formula	symmetry	case	theory	lowest optical phonon at the zone centre (negative if imaginary) [cm⁻¹]
H4GeNCl3	R3	at 2 GPa	LDA	61.33